{"compound": "ZrZnGa2", "space_group": "P4/mmm", "method": "DFT (PBEsol)", "energy of formation [eV per atom]": -0.54}
{"compound": "InGa3Te3S", "space_group": "P3m1", "system": "pressurized to 1 GPa", "method": "r²SCAN+D3(BJ)", "volume [Å³ per atom]": 28.4}
{"compound": "Zn6S2TeSe3", "space_group": "P1", "system": "under uniaxial strain of -0.75% in the [001] direction", "method": "r2SCAN meta-GGA", "remark": "without LO-TO splitting", "top optical phonon [cm⁻¹]": 309}
{"compound": "Mg2AuAg", "space_group": "P4/mmm", "method": "PET-OMAD-S (machine-learned potential)", "elastic Debye temperature [K]": 244.2}